Task: estimate the r2SCAN result for an O atom (bonded to 2 In and 2 Zn; 3.93 Å from the defect) at an O vacancy (charge +2; the missing O was bonded to 2 In and 1 Ga; nearest metals Ga at 2.1 Å, In at 2.3 Å, In at 3.2 Å, In at 3.2 Å and Zn at 4.0 Å) in low-density amorphous InGaZnO₄ (4.75 g/cm³) (remark: not checked against measurements; a learned potential made the glass; includes a lasting rearrangement of the glass; without the cell's charged background, about 0.2 eV higher per unit of positive charge; with the core hole its sign may differ).
Answer: initial-state O 1s core-level shift (CLS) from the mean O binding energy in the defect-free film 0.31 eV and O 1s binding energy shift without final-state effects, relative to the same atom in the absence of the defect 0.22 eV

Q: What does r2SCAN ΔSCF on r2SCAN+rVV10 geometries give for an I atom (bonded to Ti of the surface) of reacted SiH2I2 (split into FH2ISi (with F from the slab, with no bond to the surface) and I (on Ti)) on fluorinated anatase TiO2(101), with 5.2 terminal F and 5.2 bridging F per nm² (coverage 0.86 per nm²) (remark: not checked against measurements; other products may be lower)?
A: The I 3d5/2 binding energy shift relative to I bonded to Si in gas-phase SiH₂I₂ is -0.99 eV, the initial-state contribution to the iodine 3d5/2 chemical shift from iodine bonded to silicon in SiH₂I₂ vapour is 0.89 eV and the final-state contribution to the I 3d5/2 core-level shift relative to I bonded to Si in gas-phase SiH₂I₂ is -1.88 eV.

Task: estimate the r2SCAN result for Ni on a Si site at the Si-terminated NiSi₂(111)/N-terminated TiN(111) coincidence interface (antisite substitution for Si at a distance of 2.0 Å from the interface plane, one antisite per 0.88 nm², 7:12 surface-cell coincidence, 10.9° rotation, strain on TiN -2.8% and -2.8%) (remark: not checked against measurements; an idealized interface, with no sites tried inside the TiN).
Answer: E_seg relative to a substitutional site in bulk NiSi₂ (negative if bound) 0.68 eV

Q: What does PBEsol at r2SCAN's lattice give for an O–H defect pair (O_{P}–Hᵢ) in gallium phosphide (charge +2, Cs symmetry, local vibrational mode: the highest of 4, mainly a stretch of O-H)?
A: The harmonic wavenumber for a supercell of 64 lattice sites with single-k-point sampling is 3417 1/cm.

Q: What does HSE06 give for O on a lattice site in silicon (total magnetic moment 1 μB for q = +1 and 0 μB for q = 0) (remark: it has rearranged away from the named sites; a lower electronic state was found; other motions may carry the capture; one vibration describes it poorly; from an extrapolated curve; such barriers missed their lab check, and real ones can be far lower)?
A: The Eb (Marcus), electron capture, q = +1 is 0.15 eV.

Q: What does rev-vdW-DF2 give for the band of the Hf-N stretch of N bonded to two C and Hf (mixed with the rock of CH3 bonded to N; symmetric N-C stretch of CH3 bonded to N; 2 modes per cell) at the reacting site after the step B-O-H* + Hf(NMe2)4 → B-O-Hf(NMe2)3* + HNMe2 (earlier: BCl3 binds at O-H and loses Cl as HCl, then H2O replaces the grafted group's Cl with OH, releasing HCl (twice)) on α-cristobalite SiO₂(101) with a single-silanol density of 4.9 nm⁻² (computational cell 1.6 nm² in area) (remark: not checked against measurements; the product may have lower forms)?
A: The IR intensity per cell with the field normal to the surface is 25 km/mol.

Q: What does HISS give for an As–Cl defect pair (As_{Si}–Cl_{C}) in 4H-silicon carbide (Si at the h site, C at the k site, total moment 0 μB for q = +2 and 1 μB for q = +1, metastable geometry for q = +1) (remark: this method missed its lab check)?
A: The E(+/2+) - E_VBM is 2.76 eV and the E_CBM - E(+/2+) is 0.92 eV.

Q: What does r2SCAN+rVV10 on rev-vdW-DF2 geometries give for an ordered monolayer of the carboxylic acid C7HF5O2 (R-COOH → RCOO* + H*, R = pentafluorophenyl, H* on a surface anion) on bare GaN(10-10) (remark: not checked against measurements; a small difference, which magnifies errors)?
A: The reaction energy ΔEr per molecule inserted into the monolayer (from 2.43 to 3.04 molecules/nm², negative if downhill) is -4.2 eV and the reaction energy ΔEr per molecule inserted into the monolayer (from 3.04 to 4.06 molecules/nm², negative if downhill) is -3.1 eV.

Task: estimate the PBEsol ΔSCF on HSE06 geometries result for a Hf atom (bonded to 6 O at 1.92 to 2.23 Å; 3.0 Å from the defect's centre; 5.9 Å into the amorphous HfO2 from the other interface) at interstitial H (charge +1; 4.7 Å into the amorphous HfO2 from the interface) in a stack of all-amorphous HfO₂-on-Al₂O₃ stack (remark: atoms' shifts narrowly missed their lab check; one small model of the interface; the frozen core made Hf's shifts 21% too large in test molecules).
Answer: Hf 4f core-level shift with respect to the mean binding energy in the interior of a-HfO₂ without the defect -0.15 eV, Hf 4f core-level shift in the initial-state approximation, relative to the average for atoms inside the amorphous HfO₂ in the absence of the defect -0.23 eV and ΔBE(Hf 4f), final-state component, w.r.t. avg. BE inside defect-free a-HfO₂ 0.08 eV

Q: What does ωB97X-D3(BJ) give for the protonolysis reaction Ru(NH₂)₂F₃(g) + NH₃(g) → Ru(NH₂)₃F₂(g) + HF(g)?
A: The new Ru–N bond length in the first product is 1.83 angstrom, the Mayer bond order between the newly bonded Ru and N atoms in the first product is 1.18, the Hirshfeld charge of Ru in the first product is 0.76 e, the H–F internuclear separation for the new bond in the second-listed product is 0.93 angstrom and the Mayer bond index for the H-F bond formed in the second product is 0.97.

Q: What does ωB97M-V/C-PCM//B3LYP-D4 give for the Si–Si cleavage step in silicon wet etching by aqueous OH⁻ with N(CH₃)₄⁺ (cluster model SiHF₂-SiH₃) (1 M pre-complexed etchant, +3 explicit H2O, associative route) (remark: this method missed its lab check; the change with temperature is unreliable)?
A: The log₁₀(k_TST/s⁻¹) per bond (80 °C, [preassociated etchant] = 1 M) is 5.9.

Task: estimate the r2SCAN result for vacancy-mediated migration of Zr in iridium monosilicide (space group Pnma, orthorhombic) (Ir-site species + V_Ir pair, cell setting with b < a < c) (remark: not checked against measurements; activation energies built on it missed their lab check).
Answer: migration energy along [010] 2.31 eV, upper limit on the migration energy for diffusion in all three dimensions 3.24 eV and energy of the highest solute–vacancy exchange transition state above the lowest-energy solute–vacancy pair 2.31 eV

Task: estimate the r2SCAN on r2SCAN+rVV10 geometries result for a C atom (in CH3Al; bonded to 3 H and Al) of the adsorbed product of the step AlMe2* → AlMe* + Me* (earlier: AlMe3 monomer dissociates at its bond to Me) on Rh(111) (clean surface) (coverage 1.01 × 10¹⁴ cm⁻²) (remark: the product may have lower forms).
Answer: Q_Bader of C (ground state) -0.71 e, Bader atomic charge q(C) in the core-hole final state, hole charge counted -1.37 e and Bader electrons gained by the adsorbate upon core-hole creation (overestimates the charge transfer) 0.72

Q: What does HSE06 on r2SCAN geometries give for a Ga atom (with a share of the trapped electrons; neighbours O at 1.84, 1.86 and 1.95 Å; nearest metal Ga at 2.41 Å; 2.73 Å from the defect) at interstitial H (charge -1; as a hydroxyl; nearest metals Ga at 2.3 Å, Zn at 2.6 Å, Zn at 2.7 Å, Ga at 2.7 Å and Ga at 3.4 Å) in amorphous Ga-Zn-O with Ga:Zn = 1:5 (remark: such values missed their lab check; a learned potential made the glass; metals trap two of the electrons, and in HSE06 such forms are almost never as stable as charge +1; the sign means little, as η is near 1)?
A: The ⁷¹Ga quadrupolar coupling constant C_Q is -24.7 MHz and the quadrupole asymmetry parameter η is 0.86.

Q: What does LAK on r2SCAN geometries give for an In atom (bonded to 4 O at 2.06 to 2.11 Å) in amorphous In-Zn-O with In:Zn = 1:1 (defect-free, melt-quenched sample 6) (remark: such values missed their lab check, which had only other elements; a learned potential made the glass)?
A: The indium-115 quadrupolar coupling C_Q is 351 MHz.

Q: What does r2SCAN+rVV10 on rev-vdW-DF2 geometries give for an ordered monolayer of the phosphonic acid C12H27O3P (R-PO(OH)2 → RPO3H* + ½ H2, R = dodecyl) on bare Ni(111) (3.21 molecules per nm², 1 per cell) (remark: not checked against measurements; uncertain by about 0.2 μB)?
A: The change in spin moment of the ferromagnetic slab upon adsorption is 0.1 μB per molecule.

Q: What does r2SCAN give for an extra Ag atom in amorphous SiO2 of ordinary density, built by bond switching (charge -1, Fermi level at mid-gap, mean over cells' lowest sites) (remark: not checked against measurements; the glass is a bond-switching model)?
A: The solution energy relative to bulk Ag is 4.10 eV and the E_sol vs. isolated Ag atom is 1.23 eV.

Task: estimate the r2SCAN+rVV10//rev-vdW-DF2 result for Si₂H₆* + Cl* → SiH₃SiH₂* + HCl* at the Si-terminated (110) facet of Mo₃Si with 8.9 Cl per nm² already preadsorbed (slab area 1.35 × 10⁻¹⁴ cm² per cell) (remark: the same calculation in rev-vdW-DF2 missed its lab check on clean surfaces' barriers; the barrier may be too high, as the path starts above the reactants' lowest state; the surface itself rearranges; the layer rearranges into a higher form than its reference, and a lower one may exist; the clean surface was searched harder than the layer; it binds differently on the clean surface).
Answer: difference in gas-referenced transition-state energy between the covered and clean surfaces (covered − clean) 4.07 eV

Q: What does r2SCAN give for a C–F defect pair (C_{Ge}–Fᵢ) in germanium (at the measured lattice, charge -1, C2v symmetry, local vibrational mode: the highest of 3) (remark: the cell may be too small)?
A: The ¹²C→¹³C isotope shift of the harmonic frequency for the defect's C atom is -20.4 1/cm.

Task: estimate the RPBE//rev-vdW-DF2 result for the reaction Al(Me-amd)(C₂H₅)* → Al(C₂H₅)* + Me-amd* on Al-terminated NiAl(100) (Me-amd: N,N'-dimethylacetamidinate).
Answer: activation energy (Ea) relative to the adsorbed reactant state 0.51 eV

Q: What does r2SCAN give for W (space group Pm-3n) (A15 structure, in tension along [100], other stresses relaxed) (remark: past the first instability in r2SCAN)?
A: The volumetric strain at a tensile strain of 15% is 8.4 %, the volumetric strain at a tensile strain of 17.5% is 9.8 %, the volumetric strain at a tensile strain of 20% is 11.2 %, the volumetric strain at a tensile strain of 22.5% is 12.7 %, the volumetric strain at a tensile strain of 25% is 14.2 % and the volumetric strain at a tensile strain of 27.5% is 15.6 %.

Task: estimate the r2SCAN result for an excess Rh atom in non-crystalline ZrSiO₄ (q = +1, cell-to-cell mean) (remark: a learned potential made the glass).
Answer: Rh Bader charge, initial configuration of migration 0.53 e, net spin moment at the start of migration 0.0 Bohr magnetons, nearest-neighbour distance of Rh in the initial state of migration 2.04 angstrom and strain energy of the glass in the initial state of migration 1.69 eV

Q: What does rev-vdW-DF2 give for an ordered monolayer of the thiol C11H24OS (R-SH → RS* + ½ H2, R = 11-hydroxyundecyl) on unmodified silver (111) (areal density 5.56 nm⁻², 2-molecule supercell) (remark: this kind of calculation missed its lab check; without the metal adatoms that real thiolates bind; such tilts were far too large)?
A: The average chain tilt angle with respect to the surface normal is 11.5 degrees.

Task: estimate the r2SCAN result for an O atom (bonded to 3 Ga; 3.43 Å from the defect) at an O vacancy with one H 2.9 Å away (charge -1; as H on metal; the missing O was bonded to 3 Ga; the metals nearest to the vacant site are Ga at 1.6 Å, Ga at 1.6 Å, Ga at 2.1 Å, Ga at 3.4 Å and Ga at 3.4 Å) in amorphous Ga-Zn-O with Ga:Zn = 5:1 (remark: not checked against measurements; a learned potential made the glass; metals trap two of the electrons; without the cell's charged background, about 0.2 eV higher per unit of positive charge; with the core hole its sign may differ).
Answer: initial-state O 1s core-level shift (CLS) from the mean O binding energy in the defect-free film -0.29 eV and O 1s binding energy shift without final-state effects, relative to the same atom in the absence of the defect 0.07 eV